We ran rev-vdW-DF2 on HfH(NH₂) on the Hf/N-terminated (100) surface of HfN and found that its d_min(Hf–N), adsorbate Hf to surface N is 2.05 Å, its shortest bond between an Hf atom of the adsorbate and an Hf atom of the surface is 3.07 Å, its d_min(H–Hf), adsorbate H to surface Hf is 2.03 Å, its d_min(N–Hf), adsorbate N to surface Hf is 2.33 Å, its d_Hf–H of the adsorbed species is 2.03 Å and its d_Hf–N of the adsorbed species is 2.17 Å.